Simulation summary

According to HSE, interstitial F in amorphous In-Zn oxide (In:Zn = 1:1) (at a site where it rests at charge -1 as a fluoride ion, with F bonded to In at 2.02 Å, Zn at 2.05 Å, Fermi level at the conduction band minimum, against ½F2) (remark: a learned potential made the glass; not checked against measurements; one site in one model) has a defect formation energy, q = -1 of -2.29 eV.
At the HSE level, H_i near the amorphous SiO2/amorphous InGaZnO4 interface, model 2 (host a-SiO2, depth from interface 2: 0.9 Å, bonded neighbors: 1 O at q = +1, 1 Zn at q = -1, Fermi level: VBM of a-InGaZnO4, reservoir: H2 molecules) (remark: one site in one model; not checked against measurements) shows a formation energy (q = 0) of 2.25 eV and a formation energy (q = -1) of 3.86 eV.
According to optB88-vdW//rev-vdW-DF2, C2 on Al/Rh-terminated RhAl(110) (remark: the same calculation in rev-vdW-DF2 missed its lab check) has an E_f (vs. CH4(g), H2(g)) of 3.74 eV.
At the optB88-vdW//rev-vdW-DF2 level, cyclic C(C(CH2)2)CH(O)CHC(CH2)CHCH adsorbed on Ru(0001) (remark: the same calculation in rev-vdW-DF2 missed its lab check) shows a formation energy E_f with respect to gaseous CH4, H2O and H2 of 7.21 eV.
According to HSE, a substitutional nitrogen impurity (N_O) in an amorphous oxide of Ga and Zn in the atomic ratio 1:5 (relative to half a molecule each of N2 and O2, electron chemical potential at the CBM, O site with original nearest neighbours Ga at 1.80, 1.82 Å and Zn at 1.96 Å) (remark: a learned potential made the glass; not checked against measurements, and a related check on crystals missed; a single hole may be bound too weakly; one site in one model) has a defect formation energy, q = 0 of 4.61 eV.
At the RPBE//rev-vdW-DF2 level, adsorbed (CH3)3CNH on the Mo–Si-terminated t-MoSi2(110) surface (t = tetragonal) (remark: the same calculation in rev-vdW-DF2 missed its lab check) shows a formation energy E_f with respect to gaseous CH4, NH3 and H2 of 3.54 eV.
At the r2SCAN+rVV10//rev-vdW-DF2 level, TiH(NH) on N/Ti-terminated TiN(100) (remark: the same calculation in rev-vdW-DF2 missed its lab check) shows an E_f [reference phases: Ti(s), NH3(g), H2(g)] of -0.42 eV.
At the optB88-vdW//rev-vdW-DF2 level, SiH3SiH2(ads) on the mixed Si–Ti termination of C54-TiSi2(131) (unit cell edges a < b < c) (remark: the same calculation in rev-vdW-DF2 missed its lab check; an adsorbate has partly split) shows an E_f (vs. SiH4(g), H2(g)) of -1.69 eV.
At the optB88-vdW//rev-vdW-DF2 level, Al(N(CH3)2) adsorbed on Al-terminated θ-CuAl2(001) precovered with 13.7 O per nm² (1.46 nm² surface supercell) (remark: the same calculation in rev-vdW-DF2 missed its lab check on clean surfaces; the surface itself rearranges; the layer rearranges into a lower form than its reference; may include a further rebuilding of the surface) shows a formation energy (reference phases: Al(s), CH4(g), NH3(g), H2(g)) of 0.06 eV and an E_ads − E_ads(clean surface), positive if weaker of -0.74 eV.
At the HSE06 (relaxed in HSE06) level, interstitial O in amorphous In-Ga oxide (In:Ga = 1:1) (at a site where it rests at charge 0 as a peroxide ion, with O bonded to Ga at 1.93 Å, Ga at 1.94 Å, and O bonded to Ga at 1.98 Å, In at 2.15 Å, Fermi level at the conduction band minimum, against ½O2) (remark: a learned potential made the glass; not checked against measurements, and a related check on crystals missed; one site in one model; includes a lasting rearrangement of the glass) shows a defect formation energy, q = -1 of 0.00 eV and a defect formation energy, q = -2 of -1.48 eV.
At the rev-vdW-DF2 level, the CHCCH adsorbate on an ε-TaN(10-11) slab with N termination (remark: this method missed its lab check) shows an E_f (vs. CH4(g), H2(g)) of 2.60 eV.
According to HSE06 (relaxed in HSE06), O_i defect in amorphous Ga-Zn oxide, cation ratio Ga:Zn = 1:1 (local structure when q = 0: peroxide unit, O–Ga/O–Zn = 1.91/2.00 Å for one O and 1.89/2.32 Å for the other, E_C − E_F = 0, energy referred to ½O2) (remark: a learned potential made the glass; not checked against measurements, and a related check on crystals missed; one site in one model; a lower form of another sort isn't counted) has a defect formation energy, q = -1 of 0.00 eV.
At the r2SCAN+rVV10//rev-vdW-DF2 level, cyclic CCHCHCHCH adsorbed on the W(110) surface (remark: the same calculation in rev-vdW-DF2 missed its lab check) shows an E_f (vs. CH4(g), H2(g)) of 4.36 eV.
At the r²SCAN level, F_O in amorphous In-Ga-Zn-O (In:Ga:Zn = 1:4:1) (relative to half a molecule each of F2 and O2, electron chemical potential at the CBM, O site with original nearest neighbours Ga at 1.81, 1.91 Å and In at 2.12 Å) (remark: a learned potential made the glass; not checked against measurements; one site in one model) shows a defect formation energy, q = +1 of -1.09 eV.
According to DD-PBE0, an O vacancy filled by one H in amorphous In-Ga-Zn oxide, In:Ga:Zn atomic ratio 1:3:6 (site average, E_F at the conduction-band edge, referenced to ½O2 and ½H2) (remark: a learned potential made the glass; not checked against measurements) has a defect formation energy, q = +1 of 3.87 eV.
At the HSE level, Cl_i defect in amorphous In-Ga-Zn oxide, cation ratio In:Ga:Zn = 1:1:2 (site where it sits as a chloride ion in charge state -1, Cl bonded to two Zn atoms at 2.31 and 2.62 Å, E_F at the CBM, relative to ½Cl2) (remark: a learned potential made the glass; not checked against measurements; one site in one model) shows a defect formation energy, q = -1 of -0.95 eV.
At the r²SCAN level, N_O in amorphous In-Ga-Zn-O (In:Ga:Zn = 3:1:2) (O position with first-shell In at 2.08, 2.09, 2.12 Å in the undefected host, E_F at the CB minimum, (1/2)N2 and (1/2)O2 as energy references) (remark: a learned potential made the glass; not checked against measurements, and a related check on crystals missed; one site in one model) shows a defect formation energy, q = +1 of 5.33 eV.
At the r2SCAN+rVV10//rev-vdW-DF2 level, CH3C(O)CHCC(ads) on CoSi2(111) with Si termination (remark: the same calculation in rev-vdW-DF2 missed its lab check; the surface itself rearranges) shows a formation energy E_f with respect to gaseous CH4, H2O and H2 of 6.27 eV.
At the r²SCAN level, N on O's site in amorphous In-Zn oxide (In:Zn = 5:1) (at an O site originally bonded to In at 2.04 Å, In at 2.11 Å, In at 2.15 Å, Fermi level at the conduction band minimum, against ½N2 and ½O2) (remark: a learned potential made the glass; not checked against measurements, and a related check on crystals missed; a single hole may be bound too weakly; one site in one model) shows a defect formation energy, q = 0 of 4.54 eV.
According to r²SCAN, F_i defect in amorphous In-Ga-Zn oxide, cation ratio In:Ga:Zn = 2:3:1 (site of a threefold-coordinated fluoride anion at charge -1, F bound to Ga at 1.90 Å and In at 2.32 and 2.39 Å, E_F at the bottom of the conduction band, with respect to ½F2) (remark: a learned potential made the glass; not checked against measurements; one site in one model) has a defect formation energy, q = -1 of -2.76 eV.
According to rev-vdW-DF2, CH2CHC/TiSi(210) (Si termination, lattice parameters b < c < a) (remark: this method missed its lab check) has an E_f (vs. CH4(g), H2(g)) of 2.99 eV.
At the HISS level, a N2 molecule at an interstitial site in amorphous InGaZnO with an In:Ga:Zn ratio of 2:1:1 (at a site beside a void where it rests at charge 0 as an N2 molecule, with N bonded to In at 2.53 Å, and N bonded to Zn at 2.36 Å, In at 2.61 Å, Fermi level at the conduction band minimum, against N2 gas) (remark: a learned potential made the glass; not checked against measurements; without dispersion; one site in one model) shows a defect formation energy, q = 0 of 1.56 eV.
According to r2SCAN+rVV10//rev-vdW-DF2, Cp adsorbed on Ni-terminated δ-Ni2Si(100) (axes b < a < c) (remark: the same calculation in rev-vdW-DF2 missed its lab check) has an E_f (vs. CH4(g), H2(g)) of 5.12 eV.
At the r²SCAN level, N_O in amorphous In-Ga-Zn-O (In:Ga:Zn = 4:1:1) (O site initially coordinated by four In (2.05, 2.18, 2.26, 2.46 Å), Fermi level at the CBM, chemical potentials from ½N2 and ½O2) (remark: a learned potential made the glass; not checked against measurements, and a related check on crystals missed; a single hole may be bound too weakly; one site in one model) shows a defect formation energy, q = 0 of 4.65 eV.
According to rev-vdW-DF2, SiHCl adsorbed on Si-terminated ZrSi2(021) (axes c < a < b) (remark: this method missed its lab check; some starts fell apart, so it may be short-lived) has a formation energy E_f with respect to gaseous SiH4, HCl and H2 of -1.65 eV.
At the optB88-vdW//rev-vdW-DF2 level, CCH2CH2C adsorbed on Ir(111) with an O precoverage of 5.8 nm⁻² (1.03 nm² surface supercell) (remark: the same calculation in rev-vdW-DF2 missed its lab check on clean surfaces) shows an E_f (vs. CH4(g), H2(g)) of 3.59 eV and an E_ads − E_ads(clean surface), positive if weaker of 0.82 eV.
According to HSE06 (relaxed in HSE06), an interstitial N2 molecule in amorphous In-Ga-Zn oxide (In:Ga:Zn = 1:1:4) (mean over sites beside voids, Fermi level at the conduction band minimum, against N2 gas) (remark: a learned potential made the glass; not checked against measurements; without dispersion) has a defect formation energy, q = 0 of 1.20 eV.
At the HSE level, O_i in low-density a-InGaZnO4 (ρ = 5.24 g/cm³) (at a site where it rests at charge 0 as a peroxide ion, with O bonded to Ga at 1.93 Å, In at 2.14 Å, and O bonded to In at 2.24 Å, Zn at 2.31 Å, In at 2.31 Å, Fermi level at the conduction band minimum, against ½O2) (remark: a learned potential made the glass; not checked against measurements, and a related check on crystals missed; a single hole may be bound too weakly; one site in one model) shows a defect formation energy, q = -1 of 0.53 eV.
According to rev-vdW-DF2, SiH3SiH2 adsorbed at the Ru/Si-terminated (110) face of CsCl-type RuSi (remark: this method missed its lab check; a bond is so stretched that an adsorbate may be little more than its pieces; some starts fell apart, so it may be short-lived) has an E_f (vs. SiH4(g), H2(g)) of -2.38 eV.
At the r2SCAN+rVV10//rev-vdW-DF2 level, Mo((CH3)3CN)2 adsorbed on Mo(321) (remark: the same calculation in rev-vdW-DF2 missed its lab check) shows a formation energy (reference phases: Mo(s), CH4(g), NH3(g), H2(g)) of 2.49 eV.
At the r2SCAN+rVV10//rev-vdW-DF2 level, Al(N(CH3)2)2 adsorbed on Al/Ni-terminated NiAl(110) (remark: the same calculation in rev-vdW-DF2 missed its lab check) shows a formation energy (reference phases: Al(s), CH4(g), NH3(g), H2(g)) of 1.61 eV.
According to PBEsol on r2SCAN geometries, a neutral W monovacancy in tungsten silicide (WSi2) in I4/mmm (rich limits from the elemental reference phases or the onset of spontaneous vacancy formation, neglecting secondary compound phases) (remark: not checked against measurements; may not be converged with the cell's size) has a formation energy under W-rich conditions of 3.14 eV and a formation energy under Si-rich conditions of 1.80 eV.